Within r2SCAN+rVV10, a ZrIn$_3$(110) slab (I4/mmm) is found to have a surface energy of 1.19 J m⁻².
Within r2SCAN meta-GGA, a ZrCuGe$_2$(112) slab (P4/nmm) is found to have a r2SCAN energy change on adsorption of NH$_3$ without dissociation of -1.30 eV.